Simulation summary

Within derived from HSE06, and from the study of self-trapping (r²SCAN, with the carrier's self-interaction removed), with any spin-orbit correction, sodium metagermanate in Cmc21, #36 is found to have a theoretical bandgap with any SOC correction, minus the depth of the hole polaron level of 2.94 eV.